First-principles data

With TASK, we obtain for an O-vacancy defect close to the Al2O3-on-InP(001) interface (InP termination: In) (1.1 Å into the amorphous Al2O3 from interface 1, the upper cation-terminated (001) face of InP against Al2O3, at a site bonded to 2 Al + 1 In) (remark: one site in one model; the same calculation in HSE06 missed its lab check) an Et − Ev (+1/0), InP of 1.23 eV.